With HISS, we obtain for N on O's site near the interface of amorphous HfO2 on amorphous InGa3Zn2O8 (0.1 Å into the amorphous InGa3Zn2O8 from interface 1, at a site bonded to 2 Hf + 1 In) (remark: one site in one model; a metastable level in HSE06; the glass itself may hold the carrier; includes a wider rearrangement of the stack; not converged with the cell's size; its depth differs with its charge; the same calculation in HSE06 missed its lab check) a transition level above valence band of amorphous InGa3Zn2O8 (+1/0) of 3.43 eV. With DFT-HSE06, we obtain for C on O's site with added H near the interface of amorphous Al2O3 on amorphous InGa3Zn2O8 (5.9 Å into the amorphous InGa3Zn2O8 from interface 1) (remark: one site in one model; a metastable level; the passivant doesn't stay bonded at the defect; includes a wider rearrangement of the stack; this method missed its lab check) a transition level above valence band of amorphous InGa3Zn2O8 (+4/+3) of 1.14 eV.